{"formula": "Al2Pd8Zn", "sg": "Immm, No. 71", "xc": "r2SCAN", "interband ε_2 averaged over 800–2500 nm": 42}